Calculated properties

Q: What does HSE06 on r2SCAN geometries give for a Zn atom (with a share of the trapped electrons; neighbours O at 1.95 and 1.95 Å; nearest metal In at 2.60 Å; 4.07 Å from the defect) at interstitial H (charge -1; as a hydroxyl; nearest metals Zn at 2.5 Å, Zn at 2.5 Å, Zn at 2.6 Å, Zn at 2.7 Å and In at 2.9 Å) in amorphous indium-zinc oxide (1:5 In:Zn) (remark: such values missed their lab check; a learned potential made the glass; it may ionize in a larger cell; metals trap two of the electrons, and in HSE06 such forms are almost never as stable as charge +1; includes a lasting rearrangement of the glass)?
A: The C_Q (e²qQ/h) of ⁶⁷Zn is 40.4 MHz and the quadrupolar asymmetry parameter ηQ is 0.42.

Q: What does r2SCAN give for a Zn atom (with a share of the trapped electrons; neighbours O at 1.99, 2.13 and 2.15 Å; H at 2.20 Å; nearest metal Zn at 2.53 Å; 1.63 Å from the defect) at an O vacancy holding one H (charge -1; as H on metal; the missing O was bonded to 1 In, 1 Ga and 2 Zn; nearest metals Zn at 1.6 Å, Zn at 1.8 Å, Ga at 2.2 Å, In at 2.3 Å and Zn at 2.6 Å) in a-InGaZnO (In:Ga:Zn = 1:3:6) (remark: such values missed their lab check; a learned potential made the glass; it may ionize in a larger cell; metals trap two of the electrons, and in HSE06 such forms are almost never as stable as charge +1; the sign means little, as η is near 1)?
A: The C_Q (e²qQ/h) of ⁶⁷Zn is 21.8 MHz and the quadrupolar asymmetry parameter ηQ is 0.89.